First-principles data

cubic In2O3, N_O–V_In center, charge +1, spin 1/2, on the In site with 6 O at a mean 2.19 Å, about C1 symmetry, nucleus: In with 6 O at 2.14 to 2.25 Å, 3.0 Å from the atom with the most spin by DD-PBE0 on HSE06 geometries (remark: this charge is never the stable one) -> CQ(¹¹⁵In) 152 MHz, Voronoi spin population of the atom 0.009 electrons